First-principles data

We ran HSE06 on r²SCAN geometries on an O atom (bonded to 4 In at 2.08 to 2.21 Å) in In₂O₃ in the amorphous state (defect-free, melt-quenched sample 2) (remark: such values missed their lab check; a learned potential made the glass) and found that its quadrupole coupling C_Q of ¹⁷O is 3.16 MHz.
When a Zn atom (bonded to 4 O; 3.13 Å from the defect) at interstitial H (charge -1; as a hydroxyl; nearest metals Ga at 2.4 Å, In at 2.6 Å, Ga at 2.6 Å, In at 3.0 Å and Zn at 3.1 Å) in amorphous In-Ga-Zn oxide (In:Ga:Zn = 2:3:1) is calculated with LAK on r²SCAN geometries (remark: such values missed their lab check; a learned potential made the glass; metals trap two of the electrons, and in HSE06 such forms are almost never as stable as charge +1), the quadrupole coupling C_Q of ⁶⁷Zn is 13.1 MHz.
We ran RPBE on rescaled r²SCAN geometries on the substitutional-interstitial Cu-B pair (Cu on the Al site) in Al (Fm3̄m, No. 225) (108 atoms in the defect-free supercell) (remark: not checked against measurements; takes r2SCAN's k-mesh correction, which is too large for this functional; may not be converged with the k-mesh; only an order of magnitude, with no vibrational entropy) and found that its log10 of the equilibrium pairing constant (the pairs' concentration over the product of the lone atoms', all per host atom, in dilute solution at 100 °C) is 2.0 and its log10 of the equilibrium pairing constant (the pairs' concentration over the product of the lone atoms', all per host atom, in dilute solution at 400 °C) is 1.8.
When the gas-phase ion-pair formation e⁻ + AlMe3(AsH3) → AlMe2(AsH3)⁺ + CH3⁻ + e⁻ is calculated with CCSD(T)//ωB97X-D3(BJ) (remark: not checked against measurements), the thermochemical threshold energy at 0 K is 8.79 eV.